Task: estimate the PBEsol on r²SCAN geometries result for interstitial Ga (Ga$_\text{i}$) diffusion in hexagonal MoC in No. 187 (remark: not checked against measurements).
Answer: migration energy in the (001) plane 1.21 eV, upper-bound activation energy for migration in three dimensions 4.61 eV and highest saddle-point energy along the Ga diffusion path relative to bulk Ga 8.25 eV

Task: estimate the RPBE on r²SCAN geometries result for vacancy-mediated migration of La in orthorhombic MoN in No. 62 (substituting for Mo, with an Mo vacancy partner, cell setting b < c < a) (remark: not checked against measurements; the perfect host can distort, which makes this less sure; a structure wasn't relaxed in its final electronic state; activation energies built on it missed their lab check).
Answer: migration energy along [010] 3.33 eV, upper-bound migration barrier for diffusion in the (100) plane 3.76 eV, upper-bound activation energy for migration in three dimensions 3.95 eV and maximum saddle-point energy of the dopant-moving jumps, with the lowest dopant–vacancy pair as zero 0.19 eV

Task: estimate the RPBE result for Re migration by the vacancy mechanism in Ta in Im-3m (path: the lowest for long-range travel, on Ta's site, paired with a vacancy of Ta).
Answer: migration energy ΔE$_{m}$ 1.89 eV

Q: What does RPBE on r²SCAN geometries give for Si migration by the vacancy mechanism in PtAl2 in Fm-3m (on Al's site, paired with a vacancy of Al) (remark: not checked against measurements; activation energies built on it missed their lab check)?
A: The activation energy for migration in three dimensions is 1.33 eV and the maximum saddle-point energy of the dopant-moving jumps, with the lowest dopant–vacancy pair as zero is 1.33 eV.

Q: What does r2SCAN give for vacancy-mediated migration of Zn in cubic W in No. 223 (W-site substitutional–vacancy pair, vacancy also on the W site) (remark: not checked against measurements)?
A: The activation energy for migration in three dimensions is 3.07 eV, the maximum saddle-point energy of the dopant-moving jumps, with the lowest dopant–vacancy pair as zero is 1.50 eV and the vacancy–solute binding energy, positive for attraction is 0.22 eV.

Task: estimate the RPBE on r²SCAN geometries result for Ti migration by the vacancy mechanism in NbC in Fm-3m (on Nb's site, paired with a vacancy of Nb) (remark: not checked against measurements; the ideal crystal is unstable in this method; activation energies built on it missed their lab check).
Answer: activation energy for migration in three dimensions 4.82 eV and maximum saddle-point energy of the dopant-moving jumps, with the lowest dopant–vacancy pair as zero 4.18 eV

Task: estimate the PBEsol on r²SCAN geometries result for vacancy-mediated migration of Pd in hexagonal TaN in No. 189 (Ta-site substitutional–vacancy pair, vacancy also on the Ta site) (remark: not checked against measurements; activation energies built on it missed their lab check).
Answer: migration energy along [001] 3.97 eV, upper-bound activation energy for migration in three dimensions 5.28 eV and maximum saddle-point energy of the dopant-moving jumps, with the lowest dopant–vacancy pair as zero 3.97 eV

Q: What does RPBE give for diffusion of the pair of substitutional Si and a vacancy on Rh sites along the Σ5 (310)[001] symmetric tilt grain boundary in CsCl-type RhAl (remark: not checked against measurements)?
A: The migration energy along [001] is 1.42 eV.

Task: estimate the r2SCAN result for Rh migration by the vacancy mechanism in AuAl2 in Fm-3m (on Al's site, paired with a vacancy of Al) (remark: not checked against measurements; activation energies built on it missed their lab check).
Answer: activation energy for migration in three dimensions 2.12 eV and maximum saddle-point energy of the dopant-moving jumps, with the lowest dopant–vacancy pair as zero 2.12 eV

Q: What does optB86b-vdW on r²SCAN geometries give for vacancy-mediated migration of Pt in orthorhombic IrSi in No. 62 (Si sublattice, paired with V_Si, lattice parameters b < a < c) (remark: not checked against measurements; an upper bound; activation energies built on it missed their lab check)?
A: The migration energy along [010] is 0.76 eV, the upper-bound activation energy for migration in three dimensions is 1.81 eV and the maximum saddle-point energy of the dopant-moving jumps, with the lowest dopant–vacancy pair as zero is 0.15 eV.

Q: What does RPBE on r²SCAN geometries give for vacancy-mediated migration of Na in cubic RuTi in No. 221 (Ru-site substitutional–vacancy pair, vacancy also on the Ru site) (remark: not checked against measurements; an upper bound; activation energies built on it missed their lab check)?
A: The activation energy for migration in three dimensions is 3.74 eV and the maximum saddle-point energy of the dopant-moving jumps, with the lowest dopant–vacancy pair as zero is 1.56 eV.

Task: estimate the RPBE result for diffusion of the pair of substitutional Sb and a vacancy on Si sites along the (101) twin boundary in MnP-type NiSi (remark: not checked against measurements).
Answer: migration energy along [010] 1.26 eV, migration energy along [$\bar{1}$01] 1.35 eV, migration barrier along the easiest direction, referenced to bulk -0.11 eV and migration barrier in the easiest direction minus the bulk's, plus the segregation energy -0.47 eV